## monoclinic yttrium aluminum nitride YAl₃N₄ (Cm), Pd_Al defect, atomically ordered alloy, substitution at the 2a Wyckoff site, 4 neighbouring N atoms, average site–N distance 1.95 Å
DD-RSH-CAM results
remark: a further charge may be stable
highest stable charge state: 3 e
lowest stable defect charge state: -3 e

## OH adsorbed on the θ-phase CuAl₂ (101) surface, Al/Cu-terminated, simulation cell of 1.41 nm² in the surface plane
optB88-vdW//rev-vdW-DF2 results
remark: not checked against measurements; the surface itself rearranges; lies above a mixture of thinner and denser layers in rev-vdW-DF2
E_f per adsorbate at 2.1 nm⁻² (average, referenced to H₂O(g) and H₂(g)): -1.36 eV
E_f per adsorbate at 4.3 nm⁻² (average, referenced to H₂O(g) and H₂(g)): -1.38 eV
E_f per adsorbate at 6.4 nm⁻² (average, referenced to H₂O(g) and H₂(g)): -1.41 eV

## gaseous SbH(iPr)2, name: hydridodiisopropylantimony
binary-encounter-Bethe (BEB) theory on Hartree-Fock orbitals with an ωB97M-V threshold results
remark: not checked against measurements
electron-impact total ionization cross section (TICS) at 10 eV: 0.552 Å²
electron-impact total ionization cross section (TICS) at 12 eV: 1.50 Å²
electron-impact total ionization cross section (TICS) at 15 eV: 3.52 Å²
electron-impact total ionization cross section (TICS) at 20 eV: 8.31 Å²
electron-impact total ionization cross section (TICS) at 30 eV: 15.2 Å²
electron-impact total ionization cross section (TICS) at 50 eV: 20.4 Å²

## amorphous 3:1:2 indium-gallium-zinc oxide, O atom (bonded to 2 In and 2 Zn; 3.01 Å from the defect) at an O vacancy holding one H (charge +1; as H on metal; the missing O was bonded to 3 In and 1 Ga; nearest metals Ga at 1.9 Å, In at 2.2 Å, In at 2.3 Å, In at 2.7 Å and Zn at 3.0 Å)
HSE06 on r2SCAN geometries results
remark: such values missed their lab check; a learned potential made the glass
NQCC C_Q for ¹⁷O: 1.68 MHz

## amorphous In-Ga-Zn oxide (In:Ga:Zn = 2:1:3), Zn atom (bonded to 4 O; 3.18 Å from the defect) at interstitial H (charge -1; as a hydroxyl; nearest metals Zn at 2.5 Å, Zn at 2.5 Å, In at 2.7 Å, Ga at 2.7 Å and Zn at 3.2 Å)
HSE06 on r2SCAN geometries results
remark: such values missed their lab check; a learned potential made the glass; it may ionize in a larger cell; metals trap two of the electrons, and in HSE06 such forms are almost never as stable as charge +1
C_Q (e²qQ/h) of ⁶⁷Zn: 23.4 MHz

## A-type La₂O₃, Oᵢ-Ge_La complex, -1 charge state, on the oxygen site with 4 lanthanum neighbors between 2.37 and 2.45 Å
DFT (r2SCAN) results
remark: such values missed their lab check
initial-state O 1s core-level shift (CLS) in binding energy vs. pristine bulk, mean over 3 atoms 1.8 Å from the defect centre: 0.67 eV
O 1s initial-state CLS (binding-energy scale, perfect-crystal reference) of one atom at a distance of 2.3 Å from the defect centre: -0.31 eV
O 1s initial-state CLS (binding-energy scale, perfect-crystal reference) of one atom at a distance of 2.7 Å from the defect centre: -0.14 eV
initial-state O 1s core-level shift (CLS) in binding energy vs. pristine bulk, mean over 2 atoms 3.8 Å from the defect centre: -0.44 eV
O 1s initial-state CLS (binding-energy scale, perfect-crystal reference) of one atom at a distance of 5.1 Å from the defect centre: -0.43 eV

## rhombohedral Bi₂Te₃, Hf_Bi defect
HSE06 + a hydrogenic model with r2SCAN's band mass results
remark: spin-orbit coupling matters here, and is left out; less sure for a partly filled d or f shell; this method missed its lab check
(1+/0) donor level above the valence band: 0.86 eV
(1+/0) donor level below the conduction band: 0.00 eV

## otherwise adsorbate-free GaN(112̄0) surface, reaction H2O(g) + C2H5* → OH* + C2H6(g) (exchange with a surface group; the molecule's H atom bonds to the surface group's C atom, and the rest of the molecule stays on the surface) at a surface Ga atom, H* on an N next to the site, 1.14 nm² cell
rev-vdW-DF2//r2SCAN+rVV10 results
remark: not checked against measurements
reactant adsorption energy (negative if bound): -1.41 eV
E(separated products) − E(separated reactants): -0.17 eV
reaction energy for the lowest-energy site found, between separated reactants and separated products: -0.89 eV
energy of reaction from isolated reactants to adsorbed products, before any product desorbs: -0.58 eV
desorption energy of the gaseous product: 0.41 eV